Simulation summary

[GGA-PBEsol] Pd5AuAs [P4/mmm]: density of states N(E) averaged over approximately EF ± 0.4 eV = 0.544 states/eV per atom
[HSE] ZrTiSe4 [P2/m], Ag substituting for Zr, 1 in 4: density of states N(E) averaged over approximately EF ± 0.4 eV = 0.200 states/eV per atom
[HSE] PtPd3In4 [R-3m], neutral Pt monovacancy (V_{Pt}), 32-atom host supercell: density of states N(E) averaged over approximately EF ± 0.4 eV = 0.305 states/eV per atom
[r2SCAN+rVV10] Zr4PtCu [P4/mmm], Al incorporated on the Pt sublattice (Al_{Pt}), 1 out of 4: density of states N(E) averaged over approximately EF ± 0.4 eV = 0.706 states/eV per atom
[HSE] MoRh7 [Fm-3m]: density of states N(E) averaged over approximately EF ± 0.4 eV = 0.769 states/eV per atom
[r²SCAN] Nb3Cr3C [Fd-3m] (remark: doubtful: the average over energy may be far from the value at the Fermi level itself, and can even change the other way): density of states N(E) averaged over approximately EF ± 0.4 eV = 0.685 states/eV per atom
[MS-B86bl] UAu2Sn [R-3m]: density of states N(E) averaged over approximately EF ± 0.4 eV = 1.475 states/eV per atom, largest atomic spin magnetic moment = 2.215 Bohr magnetons
[r²SCAN] SrMgTiPt2 [I-4m2], Cd incorporated on the Mg sublattice (Cd_{Mg}), 1 out of 5: density of states N(E) averaged over approximately EF ± 0.4 eV = 0.838 states/eV per atom
[GGA-PBEsol] Ta4CrCo7 [Cm], close dopant pair: density of states N(E) averaged over approximately EF ± 0.4 eV = 1.323 states/eV per atom, pairwise interaction energy ΔE_int (positive = repulsive) = -0.012 eV
[WC] Zr2PbO2 [I4/mmm], Hf incorporated on the Zr sublattice (Hf_{Zr}), with 25% hafnium: density of states N(E) averaged over approximately EF ± 0.4 eV = 0.451 states/eV per atom
[N12] Nb5Mo4Al [P4/mmm]: density of states N(E) averaged over approximately EF ± 0.4 eV = 0.720 states/eV per atom
[HSE] YScHf2P4 [P2/m]: density of states N(E) averaged over approximately EF ± 0.4 eV = 0.281 states/eV per atom